Relaxed structures from a DFT study of W in place of Hf at the 180° domain wall on (100) in polar orthorhombic (Pca21) HfO2

They can include metastable forms and reference structures, such as a clean host or a free molecule. Learned potentials proposed many of the starting structures, and made any amorphous part.

The defect with the wall at one place (Hf63O128W, charge +2), relaxed in r2SCAN+rVV10:
192
Lattice="5.0433 5.0175 0 -5.0433 5.0175 0 -0.0796 -0.0986 41.7542" pbc="T T T"
Hf 0.079 4.908 0.184
Hf 0.079 9.926 0.184
O -2.822 5.757 0.605
O 2.221 5.758 0.605
O -1.256 3.392 1.251
O -1.256 8.409 1.251
O 1.263 3.572 1.36
O 1.262 8.59 1.36
O -0.498 0.774 1.942
O -0.498 5.791 1.942
Hf -2.425 4.87 2.443
Hf 2.618 4.87 2.443
Hf 0.05 2.547 2.785
Hf 0.05 7.564 2.785
O -3.103 6.607 3.241
O 1.94 6.607 3.242
O -1.188 3.925 3.851
O 3.855 3.925 3.851
O -3.716 3.91 3.979
O 1.328 3.91 3.978
O -0.612 1.568 4.531
O -0.612 6.586 4.531
Hf -2.456 2.545 5.04
Hf -2.456 7.562 5.04
Hf 0.068 4.872 5.387
Hf 0.068 9.889 5.387
O -3.134 5.85 5.887
O 1.91 5.85 5.887
O -1.197 3.501 6.447
O -1.197 8.519 6.447
O 1.325 3.502 6.596
O 1.325 8.52 6.596
O -0.612 0.832 7.154
O -0.612 5.849 7.154
Hf -2.457 4.877 7.647
Hf 2.587 4.877 7.647
Hf 0.065 2.547 7.992
Hf 0.065 7.564 7.992
O -3.133 6.591 8.509
O 1.91 6.591 8.509
O -1.2 3.915 9.061
O 3.844 3.916 9.062
O -3.722 3.924 9.202
O 1.321 3.924 9.202
O -0.603 1.582 9.792
O -0.603 6.6 9.792
Hf -2.46 2.549 10.252
Hf -2.46 7.567 10.252
Hf 0.067 4.872 10.595
Hf 0.067 9.889 10.595
O -3.11 5.829 11.104
O 1.933 5.829 11.104
O -1.213 3.53 11.684
O -1.213 8.548 11.684
O 1.307 3.481 11.789
O 1.308 8.499 11.79
O -0.516 0.789 12.462
O -0.516 5.807 12.462
Hf -2.472 4.894 12.849
Hf 2.572 4.894 12.849
Hf 0.076 2.571 13.182
Hf 0.077 7.588 13.182
O -2.837 6.735 13.608
O 2.207 6.735 13.608
O -3.831 4.137 14.35
O 1.211 4.137 14.347
O -1.312 3.804 14.356
O 3.732 3.803 14.357
O 0.22 1.727 15.1
O 0.221 6.747 15.101
Hf 2.328 2.582 15.448
Hf 2.328 7.599 15.448
Hf -0.149 4.9 15.779
Hf 4.894 4.899 15.779
O -2.106 5.829 16.256
O 2.936 5.828 16.254
O 1.117 3.503 16.905
O 1.117 8.519 16.913
O -1.408 3.538 17.022
O -1.409 8.559 17.031
O 0.485 0.819 17.611
O 0.483 5.841 17.613
Hf -2.685 4.899 18.034
Hf 2.357 4.9 18.034
Hf -0.153 2.568 18.375
Hf -0.153 7.593 18.383
O -2.008 6.609 18.936
O 3.034 6.61 18.931
O -3.93 3.943 19.513
O 1.113 3.932 19.488
O -1.414 3.944 19.634
O 3.634 3.939 19.662
O 0.517 1.597 20.216
O 0.526 6.626 20.211
Hf 2.367 2.563 20.647
Hf 2.371 7.582 20.641
Hf -0.142 4.895 20.965
Hf 4.901 4.889 21.008
O -1.977 5.892 21.579
O 3.058 5.883 21.572
O 1.118 3.545 22.085
O 1.135 8.547 22.149
O -1.396 3.534 22.238
O -1.403 8.559 22.309
O 0.563 0.866 22.836
O 0.526 5.855 22.813
Hf -2.644 4.933 23.269
Hf 2.356 4.916 23.263
Hf -0.153 2.591 23.553
Hf -0.114 7.577 23.617
O -1.968 6.641 24.205
O 3.066 6.616 24.152
O 1.159 3.814 24.72
O -3.939 3.987 24.791
O -1.388 3.925 24.85
O 3.743 3.993 24.974
O 0.609 6.562 25.38
O 0.499 1.395 25.469
Hf -2.616 2.521 25.885
Hf 2.466 2.568 25.956
Hf -0.112 4.866 26.249
W -0.076 9.891 26.272
O 3.248 5.809 26.715
O -1.926 5.868 26.79
O 1.093 8.608 27.205
O 1.14 3.452 27.317
O -1.325 8.558 27.443
O -1.41 3.489 27.453
O 0.482 0.758 27.932
O 0.666 5.886 27.942
Hf -2.622 4.859 28.561
Hf 2.424 4.854 28.578
Hf -0.13 2.548 28.904
Hf -0.12 7.511 28.913
O -1.955 6.577 29.344
O 3.093 6.57 29.349
O -3.899 3.879 29.867
O 1.142 3.915 29.914
O -1.373 3.897 30.05
O 3.665 3.883 30.07
O 0.587 1.52 30.545
O 0.562 6.554 30.594
Hf -2.645 2.533 31.178
Hf 2.4 2.537 31.186
Hf -0.124 4.865 31.534
Hf -0.129 9.886 31.515
O -1.963 5.835 31.962
O 3.08 5.837 31.962
O 1.129 3.479 32.526
O 1.129 8.508 32.509
O -1.39 3.494 32.675
O -1.388 8.517 32.682
O 0.557 0.838 33.2
O 0.562 5.85 33.215
Hf -2.652 4.86 33.788
Hf 2.396 4.858 33.795
Hf -0.137 2.527 34.138
Hf -0.138 7.544 34.136
O -1.977 6.577 34.584
O 3.069 6.576 34.586
O -3.921 3.909 35.135
O 1.124 3.909 35.142
O -1.396 3.903 35.293
O 3.648 3.901 35.297
O 0.546 1.549 35.84
O 0.543 6.57 35.843
Hf -2.662 2.541 36.398
Hf 2.382 2.54 36.4
Hf -0.141 4.869 36.748
Hf 4.901 4.869 36.749
O -1.987 5.837 37.206
O 3.056 5.838 37.206
O 1.119 3.496 37.762
O 1.119 8.515 37.761
O -1.408 3.488 37.892
O -1.408 8.506 37.894
O 0.503 0.807 38.493
O 0.504 5.824 38.494
Hf -2.646 4.859 39.005
Hf 2.397 4.86 39.005
Hf -0.178 2.538 39.344
Hf -0.179 7.555 39.344
O -2.113 6.644 39.795
O 2.931 6.644 39.796
O -3.856 3.829 40.384
O 1.187 3.829 40.385
O -1.334 4.024 40.489
O 3.709 4.024 40.489
O 0.203 1.643 41.138
O 0.203 6.661 41.138
Hf -2.676 2.494 41.606
Hf 2.367 2.494 41.606

The defect with the wall at one place (Hf63O128W, charge +2), relaxed in r2SCAN+rVV10:
192
Lattice="5.0433 5.0175 0 -5.0433 5.0175 0 -0.0796 -0.0986 41.7542" pbc="T T T"
Hf -4.936 4.937 0.149
Hf 0.107 4.937 0.149
O -2.772 5.789 0.615
O 2.271 5.789 0.616
O -1.232 3.409 1.264
O -1.232 8.426 1.265
O 1.289 3.603 1.368
O 1.289 8.621 1.369
O -0.455 0.789 1.958
O -0.455 5.807 1.958
Hf -2.388 4.895 2.41
Hf 2.655 4.895 2.41
Hf 0.08 2.573 2.75
Hf 0.08 7.59 2.751
O -3.07 6.626 3.26
O 1.974 6.626 3.26
O -1.157 3.945 3.859
O 3.886 3.945 3.861
O -3.683 3.936 3.993
O 1.36 3.937 3.99
O -0.577 1.595 4.548
O -0.578 6.614 4.548
Hf -2.422 2.564 5.007
Hf -2.423 7.582 5.006
Hf 0.098 4.893 5.355
Hf 0.098 9.91 5.356
O -3.108 5.882 5.91
O 1.935 5.883 5.912
O -1.167 3.532 6.454
O -1.168 8.547 6.462
O 1.357 3.523 6.609
O 1.357 8.544 6.618
O -0.586 0.854 7.169
O -0.585 5.875 7.171
Hf -2.424 4.907 7.618
Hf 2.618 4.906 7.618
Hf 0.09 2.571 7.959
Hf 0.089 7.596 7.966
O -3.116 6.602 8.54
O 1.924 6.6 8.544
O -1.173 3.932 9.062
O 3.871 3.943 9.087
O -3.694 3.945 9.248
O 1.354 3.949 9.219
O -0.589 1.595 9.796
O -0.598 6.624 9.79
Hf -2.43 2.566 10.233
Hf -2.434 7.586 10.227
Hf 0.083 4.901 10.549
Hf -4.96 4.895 10.592
O -3.125 5.89 11.165
O 1.912 5.899 11.172
O -1.175 3.552 11.666
O -1.192 8.554 11.73
O 1.338 3.538 11.822
O 1.345 8.563 11.895
O -0.624 0.873 12.42
O -0.588 5.862 12.396
Hf -2.414 4.92 12.849
Hf 2.587 4.937 12.855
Hf 0.097 2.595 13.138
Hf 0.057 7.58 13.202
O -3.124 6.62 13.739
O 1.909 6.644 13.793
O -1.215 3.817 14.304
O 1.333 3.93 14.435
O 3.884 3.99 14.375
O -3.798 3.997 14.56
O -0.666 6.565 14.966
O -0.555 1.397 15.055
Hf -2.521 2.571 15.541
Hf -2.482 7.542 15.47
Hf 0.058 4.869 15.834
W 0.022 9.895 15.857
O -3.302 5.811 16.301
O 1.873 5.87 16.375
O -1.146 8.612 16.789
O -1.192 3.456 16.901
O 1.357 3.49 17.037
O 1.272 8.559 17.028
O -0.534 0.761 17.519
O -0.716 5.888 17.53
Hf 2.571 4.86 18.145
Hf -2.476 4.856 18.163
Hf 0.08 2.55 18.49
Hf 0.071 7.513 18.499
O -3.14 6.574 18.933
O 1.91 6.582 18.927
O -1.192 3.917 19.499
O 3.849 3.881 19.452
O 1.322 3.902 19.632
O -3.716 3.887 19.652
O -0.629 1.525 20.138
O -0.604 6.559 20.187
Hf -2.449 2.54 20.77
Hf -2.447 7.554 20.761
Hf -4.959 4.869 21.102
Hf 0.079 4.866 21.12
O -3.116 5.831 21.542
O 1.927 5.829 21.541
O -1.176 3.481 22.11
O -1.176 8.509 22.094
O 1.342 3.491 22.249
O 1.34 8.514 22.258
O -0.582 0.826 22.809
O -0.586 5.838 22.824
Hf -2.439 4.857 23.378
Hf 2.609 4.858 23.371
Hf 0.098 2.529 23.721
Hf 0.099 7.547 23.719
O -3.074 6.606 24.143
O 1.971 6.607 24.141
O -1.179 3.89 24.728
O 3.865 3.889 24.721
O -3.704 3.925 24.847
O 1.34 3.927 24.842
O -0.482 1.598 25.496
O -0.479 6.619 25.498
Hf -2.437 2.528 25.976
Hf -2.436 7.547 25.974
Hf -4.913 4.847 26.308
Hf 0.131 4.848 26.306
O -2.806 5.701 26.653
O 2.236 5.7 26.653
O 1.247 3.292 27.404
O -1.272 3.624 27.396
O 1.248 8.31 27.407
O -1.272 8.643 27.395
O 0.251 0.694 28.145
O 0.251 5.711 28.146
Hf -2.658 4.858 28.573
Hf 2.384 4.858 28.573
Hf -0.111 2.535 28.906
Hf -0.111 7.552 28.906
O -2.067 6.641 29.29
O 2.976 6.641 29.29
O -3.889 3.949 29.965
O 1.154 3.949 29.965
O -1.368 3.899 30.069
O 3.675 3.899 30.069
O 0.529 1.6 30.65
O 0.529 6.618 30.649
Hf -2.647 2.557 31.16
Hf 2.396 2.557 31.16
Hf -0.12 4.88 31.503
Hf -0.12 9.898 31.503
O -1.977 5.847 31.961
O 3.066 5.847 31.961
O 1.143 3.505 32.552
O 1.143 8.522 32.552
O -1.379 3.514 32.692
O -1.379 8.531 32.692
O 0.555 0.838 33.245
O 0.555 5.856 33.245
Hf -2.642 4.883 33.764
Hf 2.401 4.883 33.764
Hf -0.12 2.552 34.109
Hf -0.12 7.57 34.109
O -1.965 6.598 34.599
O 3.078 6.598 34.599
O -3.901 3.928 35.158
O 1.143 3.928 35.158
O -1.379 3.928 35.306
O 3.665 3.928 35.306
O 0.558 1.58 35.866
O 0.558 6.598 35.866
Hf -2.643 2.558 36.368
Hf 2.4 2.558 36.368
Hf -0.118 4.885 36.715
Hf 4.925 4.885 36.715
O -1.962 5.862 37.222
O 3.081 5.862 37.222
O 1.143 3.521 37.775
O 1.143 8.538 37.775
O -1.385 3.505 37.903
O -1.385 8.523 37.903
O 0.53 0.823 38.511
O 0.531 5.841 38.511
Hf -2.622 4.884 38.971
Hf 2.421 4.884 38.971
Hf -0.146 2.56 39.312
Hf -0.146 7.578 39.312
O -2.074 6.658 39.81
O 2.969 6.658 39.811
O -3.832 3.858 40.394
O 1.211 3.858 40.394
O -1.314 4.04 40.502
O 3.73 4.04 40.503
O 0.251 1.673 41.148
O 0.25 6.691 41.149
Hf -2.647 2.523 41.571
Hf 2.396 2.523 41.571

The defect with the wall at one place (Hf63O128W, charge +2), relaxed in r2SCAN+rVV10:
192
Lattice="5.0433 5.0175 0 -5.0433 5.0175 0 -0.0796 -0.0986 41.7542" pbc="T T T"
Hf 0.075 4.917 0.167
Hf 0.075 9.935 0.167
O -2.813 5.767 0.611
O 2.23 5.767 0.611
O -1.262 3.395 1.259
O -1.262 8.413 1.259
O 1.258 3.582 1.365
O 1.258 8.6 1.365
O -0.493 0.776 1.951
O -0.493 5.793 1.952
Hf -2.424 4.878 2.427
Hf 2.619 4.878 2.427
Hf 0.048 2.555 2.767
Hf 0.048 7.572 2.768
O -3.102 6.612 3.251
O 1.941 6.612 3.251
O -1.19 3.93 3.856
O 3.853 3.93 3.856
O -3.717 3.918 3.984
O 1.327 3.918 3.984
O -0.61 1.577 4.541
O -0.61 6.595 4.541
Hf -2.456 2.55 5.022
Hf -2.456 7.567 5.022
Hf 0.067 4.877 5.371
Hf 0.067 9.894 5.371
O -3.134 5.859 5.897
O 1.909 5.859 5.897
O -1.198 3.511 6.453
O -1.198 8.528 6.454
O 1.325 3.506 6.6
O 1.325 8.524 6.601
O -0.61 0.837 7.166
O -0.61 5.854 7.166
Hf -2.456 4.886 7.63
Hf 2.587 4.886 7.63
Hf 0.064 2.556 7.976
Hf 0.064 7.573 7.977
O -3.134 6.596 8.52
O 1.911 6.596 8.52
O -1.2 3.921 9.069
O 3.843 3.921 9.07
O -3.721 3.934 9.207
O 1.321 3.936 9.205
O -0.601 1.592 9.805
O -0.6 6.609 9.806
Hf -2.459 2.555 10.237
Hf -2.46 7.572 10.237
Hf 0.067 4.876 10.581
Hf 0.067 9.895 10.58
O -3.109 5.839 11.115
O 1.932 5.839 11.116
O -1.212 3.54 11.693
O -1.212 8.554 11.697
O 1.309 3.484 11.791
O 1.309 8.506 11.799
O -0.513 0.791 12.473
O -0.516 5.815 12.481
Hf -2.471 4.904 12.838
Hf 2.575 4.902 12.834
Hf 0.072 2.576 13.168
Hf 0.076 7.599 13.172
O -2.837 6.74 13.624
O 2.214 6.741 13.619
O 1.216 4.144 14.341
O -1.311 3.814 14.358
O 3.736 3.814 14.378
O -3.827 4.147 14.372
O 0.212 1.734 15.113
O 0.23 6.769 15.117
Hf 2.332 2.596 15.438
Hf 2.329 7.609 15.439
Hf -0.14 4.912 15.747
Hf 4.898 4.907 15.788
O 2.933 5.834 16.27
O -2.094 5.851 16.275
O 1.12 3.523 16.888
O -1.395 3.559 17.009
O 1.139 8.526 16.957
O -1.4 8.583 17.08
O 0.517 0.843 17.628
O 0.474 5.825 17.612
Hf -2.66 4.937 18.036
Hf 2.34 4.915 18.034
Hf -0.163 2.598 18.325
Hf -0.123 7.581 18.39
O 3.039 6.628 18.897
O -1.996 6.654 18.953
O 1.151 3.822 19.5
O -1.396 3.924 19.621
O -3.945 3.999 19.574
O 3.736 3.991 19.744
O 0.481 1.404 20.242
O 0.594 6.573 20.156
Hf -2.624 2.523 20.653
Hf 2.458 2.571 20.724
Hf -0.117 4.866 21.018
W -0.08 9.892 21.041
O 3.236 5.809 21.478
O -1.936 5.868 21.552
O 1.091 8.606 21.98
O 1.137 3.451 22.089
O -1.413 3.491 22.222
O -1.328 8.561 22.211
O 0.476 0.757 22.701
O 0.659 5.884 22.713
Hf -2.625 4.859 23.328
Hf 2.421 4.855 23.346
Hf -0.133 2.549 23.673
Hf -0.122 7.513 23.68
O -1.957 6.579 24.11
O 3.09 6.571 24.117
O -3.901 3.881 24.638
O 1.14 3.917 24.683
O -1.375 3.898 24.82
O 3.663 3.884 24.838
O 0.587 1.52 25.312
O 0.561 6.556 25.362
Hf -2.646 2.533 25.947
Hf 2.4 2.538 25.954
Hf -0.124 4.866 26.302
Hf -0.129 9.886 26.284
O -1.962 5.836 26.731
O 3.082 5.838 26.732
O 1.129 3.479 27.294
O 1.129 8.507 27.278
O -1.391 3.496 27.446
O -1.389 8.519 27.453
O 0.561 0.838 27.966
O 0.566 5.851 27.98
Hf -2.653 4.861 28.558
Hf 2.396 4.858 28.565
Hf -0.135 2.526 28.905
Hf -0.136 7.544 28.903
O -1.97 6.573 29.354
O 3.075 6.573 29.357
O -3.92 3.908 29.903
O 1.125 3.909 29.91
O -1.396 3.898 30.068
O 3.648 3.896 30.073
O 0.556 1.545 30.598
O 0.553 6.566 30.602
Hf -2.658 2.538 31.171
Hf 2.385 2.538 31.173
Hf -0.141 4.87 31.514
Hf 4.902 4.87 31.514
O -1.976 5.842 31.977
O 3.067 5.843 31.977
O 1.119 3.492 32.528
O 1.119 8.511 32.527
O -1.401 3.5 32.689
O -1.401 8.518 32.69
O 0.546 0.835 33.225
O 0.545 5.852 33.225
Hf -2.662 4.866 33.78
Hf 2.381 4.866 33.78
Hf -0.147 2.534 34.123
Hf -0.147 7.551 34.123
O -1.984 6.58 34.598
O 3.059 6.58 34.598
O -3.929 3.91 35.146
O 1.115 3.91 35.147
O -1.405 3.909 35.304
O 3.638 3.909 35.304
O 0.536 1.558 35.854
O 0.536 6.575 35.855
Hf -2.67 2.543 36.386
Hf 2.373 2.543 36.386
Hf -0.148 4.871 36.733
Hf 4.895 4.871 36.733
O -1.991 5.844 37.217
O 3.052 5.844 37.217
O 1.112 3.503 37.769
O 1.112 8.521 37.769
O -1.415 3.491 37.901
O -1.415 8.509 37.901
O 0.5 0.809 38.504
O 0.5 5.827 38.504
Hf -2.652 4.866 38.989
Hf 2.391 4.866 38.989
Hf -0.18 2.543 39.329
Hf -0.18 7.56 39.329
O -2.111 6.645 39.805
O 2.933 6.645 39.805
O -3.863 3.838 40.39
O 1.181 3.838 40.39
O -1.343 4.025 40.497
O 3.701 4.025 40.498
O 0.21 1.653 41.144
O 0.21 6.67 41.145
Hf -2.68 2.503 41.589
Hf 2.364 2.503 41.589

The defect with the wall at one place (Hf63O128W, charge +2), relaxed in r2SCAN+rVV10:
192
Lattice="5.0433 5.0175 0 -5.0433 5.0175 0 -0.0796 -0.0986 41.7542" pbc="T T T"
Hf 0.076 4.921 0.168
Hf 0.076 9.938 0.168
O -2.812 5.772 0.611
O 2.231 5.773 0.612
O -1.26 3.401 1.259
O -1.26 8.418 1.26
O 1.261 3.588 1.365
O 1.26 8.605 1.366
O -0.491 0.782 1.952
O -0.491 5.799 1.952
Hf -2.422 4.884 2.428
Hf 2.622 4.884 2.428
Hf 0.051 2.561 2.768
Hf 0.051 7.578 2.768
O -3.1 6.619 3.252
O 1.943 6.619 3.252
O -1.187 3.937 3.856
O 3.857 3.937 3.856
O -3.714 3.925 3.986
O 1.329 3.925 3.986
O -0.609 1.585 4.54
O -0.609 6.602 4.54
Hf -2.452 2.558 5.024
Hf -2.452 7.576 5.024
Hf 0.071 4.886 5.371
Hf 0.071 9.903 5.372
O -3.134 5.87 5.901
O 1.909 5.87 5.9
O -1.194 3.521 6.453
O -1.194 8.538 6.454
O 1.329 3.518 6.606
O 1.329 8.536 6.607
O -0.611 0.849 7.161
O -0.611 5.867 7.161
Hf -2.451 4.897 7.633
Hf 2.592 4.897 7.633
Hf 0.066 2.566 7.976
Hf 0.066 7.583 7.978
O -3.137 6.601 8.528
O 1.907 6.602 8.527
O -1.195 3.932 9.068
O 3.848 3.933 9.07
O -3.716 3.943 9.221
O 1.326 3.944 9.218
O -0.611 1.594 9.788
O -0.611 6.611 9.789
Hf -2.454 2.564 10.24
Hf -2.455 7.582 10.24
Hf 0.066 4.892 10.584
Hf 0.067 9.911 10.586
O -3.133 5.877 11.147
O 1.908 5.875 11.143
O -1.198 3.537 11.688
O -1.198 8.552 11.692
O 1.323 3.513 11.822
O 1.326 8.539 11.829
O -0.596 0.844 12.428
O -0.598 5.865 12.433
Hf -2.457 4.904 12.848
Hf 2.584 4.904 12.846
Hf 0.068 2.579 13.191
Hf 0.071 7.601 13.192
O 1.943 6.641 13.731
O -3.109 6.635 13.751
O -1.214 3.911 14.31
O 3.834 3.93 14.326
O -3.73 3.974 14.428
O 1.306 3.979 14.399
O -0.521 1.636 15.11
O -0.488 6.694 15.099
Hf 2.586 2.572 15.445
Hf -2.476 2.549 15.455
Hf -4.958 4.878 15.796
Hf 0.055 4.884 15.762
O -2.746 5.737 16.242
O 2.172 5.737 16.244
O 1.212 3.32 16.939
O -1.305 3.629 16.972
O 1.229 8.341 17.016
O -1.307 8.702 17.025
O 0.304 0.727 17.723
O 0.184 5.696 17.727
Hf -2.689 4.907 18.065
Hf 2.293 4.871 18.052
Hf -0.151 2.566 18.337
Hf -0.129 7.55 18.397
O 2.958 6.627 18.843
O -2.097 6.692 18.902
O 1.141 3.837 19.529
O -1.399 3.879 19.626
O -3.941 4.011 19.604
O 3.74 3.957 19.744
O 0.559 6.584 20.172
O 0.448 1.411 20.26
Hf 2.444 2.562 20.727
Hf 2.405 7.523 20.65
Hf -0.131 4.849 21.02
W -0.088 9.877 21.043
O -1.958 5.849 21.53
O 3.213 5.79 21.462
O 1.085 8.586 21.991
O 1.13 3.435 22.098
O -1.419 3.482 22.224
O -1.335 8.554 22.213
O 0.46 0.739 22.704
O 0.642 5.866 22.715
Hf -2.634 4.846 23.327
Hf 2.41 4.845 23.346
Hf -0.14 2.54 23.674
Hf -0.126 7.505 23.679
O -1.967 6.57 24.1
O 3.079 6.563 24.112
O -3.906 3.875 24.642
O 1.134 3.909 24.686
O -1.381 3.888 24.82
O 3.658 3.874 24.838
O 0.579 1.512 25.313
O 0.554 6.549 25.362
Hf 2.391 7.543 25.947
Hf 2.394 2.529 25.953
Hf -0.129 4.857 26.301
Hf -0.134 9.877 26.284
O -1.967 5.828 26.728
O 3.077 5.83 26.73
O 1.125 3.47 27.294
O 1.125 8.499 27.28
O -1.395 3.489 27.446
O -1.393 8.511 27.453
O 0.556 0.83 27.966
O 0.561 5.843 27.98
Hf -2.656 4.854 28.558
Hf 2.392 4.852 28.564
Hf -0.138 2.52 28.905
Hf -0.139 7.537 28.903
O -1.974 6.567 29.354
O 3.071 6.567 29.356
O -3.923 3.903 29.904
O 1.122 3.904 29.91
O -1.399 3.892 30.068
O 3.646 3.891 30.072
O 0.554 1.54 30.598
O 0.551 6.561 30.602
Hf -2.661 2.534 31.171
Hf 2.383 2.533 31.172
Hf -0.143 4.866 31.513
Hf 4.9 4.866 31.514
O -1.978 5.838 31.977
O 3.066 5.839 31.977
O 1.117 3.489 32.529
O 1.118 8.508 32.527
O -1.403 3.497 32.689
O -1.403 8.515 32.69
O 0.544 0.832 33.225
O 0.544 5.849 33.225
Hf -2.663 4.864 33.78
Hf 2.38 4.864 33.78
Hf -0.148 2.531 34.123
Hf -0.148 7.548 34.123
O -1.985 6.578 34.598
O 3.058 6.578 34.598
O -3.929 3.909 35.147
O 1.114 3.909 35.147
O -1.406 3.908 35.304
O 3.638 3.908 35.304
O 0.536 1.557 35.854
O 0.536 6.575 35.855
Hf -2.67 2.543 36.386
Hf 2.373 2.543 36.386
Hf -0.148 4.871 36.733
Hf 4.895 4.871 36.733
O -1.991 5.845 37.217
O 3.052 5.845 37.217
O 1.113 3.504 37.769
O 1.113 8.522 37.769
O -1.414 3.492 37.901
O -1.414 8.51 37.901
O 0.5 0.811 38.504
O 0.5 5.828 38.504
Hf -2.652 4.868 38.989
Hf 2.392 4.868 38.989
Hf -0.179 2.545 39.329
Hf -0.179 7.562 39.329
O -2.11 6.647 39.805
O 2.933 6.647 39.805
O -3.862 3.841 40.391
O 1.182 3.841 40.391
O -1.341 4.028 40.498
O 3.702 4.028 40.498
O 0.211 1.656 41.145
O 0.21 6.674 41.145
Hf -2.677 2.508 41.59
Hf 2.366 2.508 41.59

The defect with the wall at one place (Hf63O128W, charge +2), relaxed in r2SCAN+rVV10:
192
Lattice="5.0433 5.0175 0 -5.0433 5.0175 0 -0.0796 -0.0986 41.7542" pbc="T T T"
Hf 0.085 4.919 0.167
Hf 0.083 9.936 0.168
O -2.807 5.77 0.612
O 2.239 5.769 0.611
O -1.253 3.397 1.259
O -1.253 8.414 1.258
O 1.267 3.585 1.366
O 1.267 8.601 1.365
O -0.484 0.777 1.952
O -0.485 5.796 1.95
Hf -2.415 4.88 2.428
Hf 2.629 4.879 2.429
Hf 0.057 2.556 2.769
Hf 0.057 7.574 2.768
O -3.094 6.613 3.253
O 1.949 6.613 3.253
O -1.18 3.932 3.856
O 3.863 3.932 3.856
O -3.707 3.919 3.987
O 1.336 3.919 3.987
O -0.603 1.578 4.54
O -0.603 6.596 4.54
Hf -2.447 2.552 5.025
Hf -2.446 7.569 5.025
Hf 0.076 4.879 5.372
Hf 0.076 9.897 5.373
O -3.129 5.864 5.902
O 1.914 5.864 5.902
O -1.188 3.513 6.453
O -1.188 8.53 6.454
O 1.335 3.512 6.609
O 1.335 8.53 6.61
O -0.608 0.842 7.16
O -0.608 5.86 7.16
Hf -2.446 4.889 7.635
Hf 2.597 4.889 7.635
Hf 0.07 2.557 7.978
Hf 0.07 7.574 7.979
O -3.136 6.59 8.531
O 1.908 6.59 8.531
O -1.191 3.923 9.069
O 3.853 3.923 9.07
O -3.711 3.93 9.228
O 1.332 3.932 9.226
O -0.613 1.581 9.783
O -0.613 6.599 9.783
Hf -2.45 2.553 10.244
Hf -2.45 7.571 10.244
Hf 0.068 4.885 10.588
Hf 0.068 9.901 10.587
O -3.139 5.872 11.154
O 1.903 5.873 11.154
O -1.194 3.525 11.688
O -1.194 8.541 11.691
O 1.329 3.509 11.84
O 1.329 8.53 11.847
O -0.611 0.844 12.409
O -0.61 5.865 12.414
Hf -2.454 4.896 12.854
Hf 2.59 4.896 12.852
Hf 0.066 2.562 13.195
Hf 0.068 7.585 13.201
O -3.135 6.596 13.776
O 1.908 6.599 13.775
O -1.198 3.923 14.307
O 3.847 3.928 14.319
O 1.326 3.944 14.44
O -3.718 3.942 14.466
O -0.601 1.597 15.05
O -0.603 6.62 15.055
Hf -2.456 2.56 15.469
Hf -2.455 7.581 15.46
Hf 0.065 4.88 15.787
Hf 0.065 9.901 15.823
O -3.116 5.859 16.387
O 1.919 5.856 16.372
O -1.203 3.545 16.929
O 1.313 3.503 17.019
O -1.215 8.561 16.96
O 1.316 8.533 17.078
O -0.549 0.826 17.708
O -0.534 5.798 17.708
Hf -2.454 4.923 18.082
Hf 2.564 4.92 18.073
Hf 0.088 2.604 18.368
Hf 0.07 7.566 18.401
O 2.118 6.738 18.865
O -2.812 6.763 18.889
O -1.331 3.712 19.594
O 1.212 4.08 19.602
O 3.802 3.906 19.659
O -3.874 4.199 19.696
O 0.186 1.499 20.297
O 0.134 6.742 20.315
Hf 2.455 2.596 20.727
Hf 2.31 7.543 20.714
Hf -0.158 4.866 21.034
W -0.109 9.912 21.05
O 3.084 5.761 21.403
O -2.089 5.81 21.488
O 1.145 3.404 22.118
O 1.084 8.572 22.058
O -1.412 3.51 22.225
O -1.321 8.605 22.198
O 0.407 0.74 22.7
O 0.609 5.849 22.727
Hf -2.646 4.856 23.328
Hf 2.397 4.854 23.34
Hf -0.143 2.562 23.675
Hf -0.126 7.529 23.678
O -1.979 6.596 24.072
O 3.058 6.585 24.088
O -3.912 3.9 24.663
O 1.129 3.926 24.695
O -1.385 3.901 24.818
O 3.654 3.886 24.829
O 0.573 1.525 25.306
O 0.547 6.567 25.359
Hf -2.655 2.537 25.945
Hf 2.391 2.541 25.945
Hf -0.129 4.87 26.299
Hf -0.133 9.885 26.282
O -1.972 5.838 26.718
O 3.073 5.84 26.72
O 1.127 3.478 27.292
O 1.126 8.505 27.285
O -1.394 3.501 27.442
O -1.392 8.52 27.447
O 0.556 0.839 27.962
O 0.56 5.851 27.978
Hf -2.655 4.863 28.555
Hf 2.393 4.86 28.56
Hf -0.136 2.529 28.902
Hf -0.137 7.548 28.901
O -1.972 6.576 29.348
O 3.072 6.575 29.35
O -3.919 3.913 29.903
O 1.125 3.912 29.907
O -1.395 3.9 30.065
O 3.649 3.899 30.068
O 0.555 1.548 30.595
O 0.553 6.569 30.599
Hf -2.657 2.541 31.168
Hf 2.387 2.54 31.169
Hf -0.139 4.872 31.511
Hf 4.905 4.872 31.512
O -1.974 5.844 31.973
O 3.069 5.845 31.974
O 1.122 3.494 32.526
O 1.122 8.513 32.525
O -1.398 3.502 32.686
O -1.398 8.52 32.687
O 0.549 0.837 33.222
O 0.549 5.853 33.223
Hf -2.658 4.868 33.778
Hf 2.385 4.868 33.778
Hf -0.142 2.536 34.121
Hf -0.142 7.553 34.121
O -1.979 6.582 34.595
O 3.064 6.582 34.595
O -3.923 3.912 35.145
O 1.12 3.912 35.145
O -1.399 3.911 35.302
O 3.644 3.911 35.302
O 0.542 1.56 35.852
O 0.542 6.578 35.852
Hf -2.663 2.545 36.384
Hf 2.38 2.545 36.385
Hf -0.141 4.873 36.732
Hf 4.902 4.873 36.732
O -1.984 5.846 37.216
O 3.059 5.846 37.215
O 1.12 3.505 37.768
O 1.12 8.523 37.768
O -1.407 3.493 37.899
O -1.407 8.51 37.9
O 0.508 0.811 38.502
O 0.507 5.829 38.502
Hf -2.644 4.868 38.989
Hf 2.399 4.868 38.989
Hf -0.173 2.545 39.328
Hf -0.172 7.562 39.329
O -2.102 6.646 39.805
O 2.94 6.647 39.803
O -3.854 3.84 40.39
O 1.189 3.839 40.389
O -1.334 4.027 40.497
O 3.709 4.027 40.497
O 0.216 1.655 41.144
O 0.22 6.671 41.143
Hf -2.67 2.505 41.59
Hf 2.372 2.505 41.59
